DFT results

a 4-atom Ru cluster on α-cristobalite SiO2(101) with 4.9 F per nm², lowest heaped or upright form | r2SCAN+rVV10 (remark: the program warned about an electronic state) | shortest Ru-Ru distance within the cluster 2.26 Å | shortest distance to a surface O atom 2.11 Å | net Bader charge on the cluster 0.34 e | net Hirshfeld spin moment on the cluster 4.0 μB | adhesion energy against the free cluster frozen in this shape (positive if bound) 1.86 eV
Ru4 cluster adsorbed on monolayer MoSe$_{2}$, lowest heaped or upright form | r2SCAN+rVV10 | shortest Ru-Ru distance within the cluster 2.42 Å | shortest distance to a surface Se atom 2.32 Å | net Bader charge on the cluster 0.43 e | net Hirshfeld spin moment on the cluster 1.5 μB | adhesion energy against the free cluster frozen in this shape (positive if bound) 4.43 eV
Ru3 cluster on Cu(111), lowest flat-lying form | r2SCAN+rVV10 | shortest Ru-Ru distance within the cluster 2.43 Å | shortest distance to a surface Cu atom 2.42 Å | net Bader charge on the cluster 0.05 e | net Hirshfeld spin moment on the cluster 6.6 μB | adhesion energy against the free cluster frozen in this shape (positive if bound) 7.06 eV
Ru_2 cluster on the clean InP(110) surface, lowest form found, including any reaction with the surface | r2SCAN+rVV10 (remark: may include a change of the surface itself; an atom lies within the surface; it reacts with the surface, and a lower structure may well be missing) | shortest Ru-Ru distance within the cluster 2.75 Å | shortest distance to a surface P atom 2.15 Å | net Bader charge on the cluster -0.48 e | net Hirshfeld spin moment on the cluster 0.0 μB | adhesion energy against the free cluster frozen in this shape (positive if bound) 8.63 eV
2-atom Ru cluster on β-Si3N4(0001) with 6.0 Si-H and 6.0 NH per nm², lowest form found, including any reaction with the surface | r2SCAN+rVV10 (remark: it reacts with the surface, and a lower structure may well be missing) | shortest Ru-Ru distance within the cluster 2.24 Å | shortest distance to a surface H atom 1.62 Å | net Bader charge on the cluster -0.01 e | net Hirshfeld spin moment on the cluster 1.9 μB | adhesion energy against the free cluster frozen in this shape (positive if bound) 4.40 eV
adsorbed Ru cluster of size n = 5 on Ru(0001), lowest heaped or upright form | r2SCAN+rVV10 | shortest Ru-Ru distance within the cluster 2.41 Å | shortest distance to a surface Ru atom 2.44 Å | net Bader charge on the cluster 0.14 e | net Hirshfeld spin moment on the cluster 3.8 μB | adhesion energy against the free cluster frozen in this shape (positive if bound) 13.24 eV
4-atom Ru cluster on the bare (001) surface of tetragonal, β-Mo$_{2}$N-type W$_{2}$N, lowest heaped or upright form | GGA-PBEsol (remark: the surface is metastable, as it has a lower form) | shortest Ru-Ru distance within the cluster 2.36 Å | shortest distance to a surface N atom 1.98 Å | net Bader charge on the cluster -1.02 e | net Hirshfeld spin moment on the cluster 0.0 μB | adhesion energy against the free cluster frozen in this shape (positive if bound) 14.05 eV
Ru_6 on clean β-Mo$_{2}$N(001), lowest heaped or upright form | GGA-PBEsol | shortest Ru-Ru distance within the cluster 2.40 Å | shortest distance to a surface N atom 1.96 Å | net Bader charge on the cluster -1.27 e | net Hirshfeld spin moment on the cluster 0.0 μB | adhesion energy against the free cluster frozen in this shape (positive if bound) 18.71 eV
Ru6 cluster on Ir(111), lowest heaped or upright form | r2SCAN+rVV10 (remark: its magnetic state differs between methods) | shortest Ru-Ru distance within the cluster 2.44 Å | shortest distance to a surface Ir atom 2.49 Å | net Bader charge on the cluster 0.94 e | net Hirshfeld spin moment on the cluster 8.4 μB | adhesion energy against the free cluster frozen in this shape (positive if bound) 15.53 eV
Ru_5 cluster on the clean TaC(100) surface, lowest flat-lying form | r2SCAN+rVV10 | shortest Ru-Ru distance within the cluster 2.47 Å | shortest distance to a surface C atom 1.94 Å | net Bader charge on the cluster -0.94 e | net Hirshfeld spin moment on the cluster 0.1 μB | adhesion energy against the free cluster frozen in this shape (positive if bound) 16.12 eV
Ru_5 cluster on the clean MgO(100) surface, lowest heaped or upright form | r2SCAN+rVV10 | shortest Ru-Ru distance within the cluster 2.24 Å | shortest distance to a surface O atom 2.18 Å | net Bader charge on the cluster -0.51 e | net Hirshfeld spin moment on the cluster 7.4 μB | adhesion energy against the free cluster frozen in this shape (positive if bound) 4.56 eV
Ru_2 cluster on the clean GaN(10-10) surface, lowest flat-lying form | r2SCAN+rVV10 | shortest Ru-Ru distance within the cluster 2.27 Å | shortest distance to a surface N atom 1.99 Å | net Bader charge on the cluster 0.31 e | net Hirshfeld spin moment on the cluster 2.2 μB | adhesion energy against the free cluster frozen in this shape (positive if bound) 5.34 eV
2-atom Ru cluster on hydroxylated α-Al$_{2}$O$_{3}$(0001), with 15.3 bridging OH per nm², lowest heaped or upright form | r2SCAN+rVV10 | shortest Ru-Ru distance within the cluster 2.14 Å | shortest distance to a surface O atom 2.10 Å | net Bader charge on the cluster -0.05 e | net Hirshfeld spin moment on the cluster 4.0 μB | adhesion energy against the free cluster frozen in this shape (positive if bound) 1.84 eV
a 5-atom Ru cluster on bare cubic TaN(100), distorted, lowest flat-lying form | GGA-PBEsol (remark: a soft, vacancy-free slab, unlike the real crystal) | shortest Ru-Ru distance within the cluster 2.44 Å | shortest distance to a surface N atom 1.96 Å | net Bader charge on the cluster -1.46 e | net Hirshfeld spin moment on the cluster 0.0 μB | adhesion energy against the free cluster frozen in this shape (positive if bound) 15.80 eV
cluster of 5 Ru atoms on a single layer of 1T-SnS$_{2}$, lowest flat-lying form | r2SCAN+rVV10 (remark: the flat form isn't level) | shortest Ru-Ru distance within the cluster 2.30 Å | shortest distance to a surface S atom 2.15 Å | net Bader charge on the cluster 1.26 e | net Hirshfeld spin moment on the cluster 4.0 μB | adhesion energy against the free cluster frozen in this shape (positive if bound) 9.78 eV
adsorbed ruthenium cluster of 5 atoms on the clean W-terminated WC(0001) surface, lowest heaped or upright form | r2SCAN+rVV10 | shortest Ru-Ru distance within the cluster 2.54 Å | shortest distance to a surface W atom 2.38 Å | net Bader charge on the cluster -1.49 e | net Hirshfeld spin moment on the cluster 3.4 μB | adhesion energy against the free cluster frozen in this shape (positive if bound) 15.54 eV
Ru6 cluster on W(110), lowest flat-lying form | r2SCAN+rVV10 | shortest Ru-Ru distance within the cluster 2.81 Å | shortest distance to a surface W atom 2.38 Å | net Bader charge on the cluster -3.45 e | net Hirshfeld spin moment on the cluster 0.0 μB | adhesion energy against the free cluster frozen in this shape (positive if bound) 32.69 eV
Ru4 cluster on Pt(111), lowest flat-lying form | r2SCAN+rVV10 | shortest Ru-Ru distance within the cluster 2.29 Å | shortest distance to a surface Pt atom 2.50 Å | net Bader charge on the cluster 1.05 e | net Hirshfeld spin moment on the cluster 3.5 μB | adhesion energy against the free cluster frozen in this shape (positive if bound) 10.78 eV
a 2-atom Ru cluster on bare C54-TiSi2(001), lowest form found, including any reaction with the surface | r2SCAN+rVV10 (remark: may include a change of the surface itself; it reacts with the surface, and a lower structure may well be missing; the thin slab distorts; the surface is metastable, as it has a lower form) | shortest Ru-Ru distance within the cluster 2.86 Å | shortest distance to a surface Si atom 2.26 Å | net Bader charge on the cluster -2.20 e | net Hirshfeld spin moment on the cluster 0.0 μB | adhesion energy against the free cluster frozen in this shape (positive if bound) 12.11 eV
Ru6 cluster adsorbed on monolayer WS$_{2}$, lowest heaped or upright form | r2SCAN+rVV10 (remark: its magnetic state differs between methods) | shortest Ru-Ru distance within the cluster 2.48 Å | shortest distance to a surface S atom 2.19 Å | net Bader charge on the cluster 0.85 e | net Hirshfeld spin moment on the cluster 9.3 μB | adhesion energy against the free cluster frozen in this shape (positive if bound) 5.75 eV
a 4-atom Ru cluster on Ag(111), lowest flat-lying form | r2SCAN+rVV10 (remark: its magnetic state differs between methods) | shortest Ru-Ru distance within the cluster 2.32 Å | shortest distance to a surface Ag atom 2.69 Å | net Bader charge on the cluster 0.15 e | net Hirshfeld spin moment on the cluster 6.4 μB | adhesion energy against the free cluster frozen in this shape (positive if bound) 6.70 eV
4-atom Ru cluster on TiN(111), with a full layer of O in the places of the next N, and H on one O in three, lowest heaped or upright form | r2SCAN+rVV10 (remark: its magnetic state differs between methods; an idealized termination) | shortest Ru-Ru distance within the cluster 2.25 Å | shortest distance to a surface O atom 2.04 Å | net Bader charge on the cluster 0.55 e | net Hirshfeld spin moment on the cluster 6.8 μB | adhesion energy against the free cluster frozen in this shape (positive if bound) 2.83 eV
2-atom Ru cluster on bare bixbyite In2O3(111), lowest form found, including any reaction with the surface | r2SCAN+rVV10 (remark: it reacts with the surface, and a lower structure may well be missing) | shortest Ru-Ru distance within the cluster 2.69 Å | shortest distance to a surface O atom 1.80 Å | net Bader charge on the cluster 1.19 e | net Hirshfeld spin moment on the cluster 0.9 μB | adhesion energy against the free cluster frozen in this shape (positive if bound) 6.13 eV
Ru_2 cluster on the clean RuAl(110) surface, lowest flat-lying form | GGA-PBEsol | shortest Ru-Ru distance within the cluster 2.50 Å | shortest distance to a surface Al atom 2.37 Å | net Bader charge on the cluster -0.79 e | net Hirshfeld spin moment on the cluster 0.0 μB | adhesion energy against the free cluster frozen in this shape (positive if bound) 9.12 eV
Ru3 adsorbed on clean wurtzite ZnO(10-10), lowest flat-lying form | r2SCAN+rVV10 (remark: the flat form isn't level) | shortest Ru-Ru distance within the cluster 2.31 Å | shortest distance to a surface O atom 2.10 Å | net Bader charge on the cluster 0.48 e | net Hirshfeld spin moment on the cluster 5.9 μB | adhesion energy against the free cluster frozen in this shape (positive if bound) 4.91 eV
Ru_4 on Si(111) terminated with 1 ML CH$_{3}$, counted as one CH$_{3}$ per top Si atom, lowest heaped or upright form | r2SCAN+rVV10 | shortest Ru-Ru distance within the cluster 2.21 Å | shortest distance to a surface H atom 2.10 Å | net Bader charge on the cluster 0.05 e | net Hirshfeld spin moment on the cluster 0.1 μB | adhesion energy against the free cluster frozen in this shape (positive if bound) 1.15 eV
a 3-atom Ru cluster on Rh(111), lowest heaped or upright form | GGA-PBEsol | shortest Ru-Ru distance within the cluster 2.21 Å | shortest distance to a surface Rh atom 2.40 Å | net Bader charge on the cluster 0.33 e | net Hirshfeld spin moment on the cluster 0.0 μB | adhesion energy against the free cluster frozen in this shape (positive if bound) 8.79 eV
a 3-atom Ru cluster on monolayer WSe2, lowest heaped or upright form | r2SCAN+rVV10 | shortest Ru-Ru distance within the cluster 2.32 Å | shortest distance to a surface Se atom 2.32 Å | net Bader charge on the cluster 0.25 e | net Hirshfeld spin moment on the cluster 2.0 μB | adhesion energy against the free cluster frozen in this shape (positive if bound) 2.59 eV
Ru_3/m-ZrO$_{2}$(-111) (clean surface), lowest heaped or upright form | r2SCAN+rVV10 (remark: its magnetic state differs between methods) | shortest Ru-Ru distance within the cluster 2.34 Å | shortest distance to a surface O atom 2.12 Å | net Bader charge on the cluster 0.23 e | net Hirshfeld spin moment on the cluster 5.8 μB | adhesion energy against the free cluster frozen in this shape (positive if bound) 4.64 eV
Ru_3 on Mo(110)-(2×1)-O (0.5 ML, threefold hollow sites), lowest form found, including any reaction with the surface | r2SCAN+rVV10 (remark: it reacts with the surface, and a lower structure may well be missing) | shortest Ru-Ru distance within the cluster 2.80 Å | shortest distance to a surface Mo atom 2.34 Å | net Bader charge on the cluster -1.20 e | net Hirshfeld spin moment on the cluster 0.0 μB | adhesion energy against the free cluster frozen in this shape (positive if bound) 13.14 eV